Formula; Symmetry; System; Functional; Remark; Computed band gap [eV]; experimental value
ClHK2; R-3m; -; hybrid DFT (HSE06); -; 4.79; -
layered lithium cobalt oxide; -; -; DFT (PBE); -; 1.12; -
BiI6Sb; R3; nanosheet, layer count 1; HSE06@PBE; -; 2.92; -
Cd3MgO4(010) slab; Amm2; 8.7 Å thin film; DFT (PBE); doubtful: the gap is so narrow that the bands may be crossed or inverted; 0.02; -
SnGeSb2Te5; Cm; (010) surface, 6.2 Å film; hybrid DFT (HSE06); -; 1.15; -
TaP4; P4/mmm; -; DFT (r2SCAN); -; 0.00; -
AlBP2(11-20) slab; P3m1; 7.0 Å thin film; GLLB-SC; -; 2.12; -
Pd; Fm-3m; (111) surface, 13.4 Å film; DFT (LDA); -; 0.00; bulk Pd (Fm-3m): band gap = 0 eV (a metal, no gap)
HfSnS4; Pc; -; PBE0@PBE; -; 1.64; -
C2NbTa(010) slab; C2/m; 14.2 Å thin film; DFT (PBE); -; 0.00; -
GaN (gallium nitride); -; (10-10)-oriented film, thickness ~8 Å, Al replacing the outermost Ga atoms; PBE0@PBE; -; 3.74; -
GeSiSn(100) slab; C2/m; 12.4 Å film with H-terminated surfaces; hybrid DFT (HSE06); -; 1.11; -